First-principles data

compound	symmetry	method	result
SrPt2ZnGa	I-4m2	r²SCAN	ΔH$_f$ -0.8 eV/atom
Au$_{12}$Ge	Im$\bar{3}$	r²SCAN	plasma energy 5.07 eV; rms band velocity at the Fermi level 7.08 ×10⁵ m/s; figure of merit ρ$_{0λ}$ 14.3 ×10⁻¹⁶ Ω m²
Zr$_6$Cr$_7$	C2/m	r²SCAN	average volume per atom 18 Å³ per atom
La$_6$Ir$_2$O	P2$_1$/c	r²SCAN	elastic stiffness C44 21.4 GPa; elastic stiffness C55 14.0 GPa; elastic stiffness C66 21.2 GPa; elastic stiffness C15 1.0 GPa; elastic stiffness C25 -0.2 GPa; elastic stiffness C35 -1.6 GPa
RbZnAuSe$_2$	Cmme	r2SCAN + SOC	hole-band spin splitting 0.00 meV; valence-band spin-splitting constant 0.00 eV Å; spin splitting of the conduction band 0.00 meV; conduction band spin splitting parameter α$_c$ 0.00 eV Å
Rb$_3$I$_2$Br	P$\bar{3}$m1	HSE	calculated energy gap 4.9 eV
Na2CeAg2S4	C2/m, monoclinic	HSE	calculated smallest direct band-gap energy E$_g$,dir 1.82 eV; calculated E$_g$^SOC 1.44 eV; calculated smallest direct gap including spin–orbit coupling (SOC) 1.70 eV
Cu$_2$NiTaO$_6$	P1	r2SCAN+U	average partial charge on copper by Bader partitioning 1.32 e; average partial charge on nickel by Bader partitioning 1.39 e; average partial charge on tantalum by Bader partitioning 3.00 e; average partial charge on oxygen by Bader partitioning -1.17 e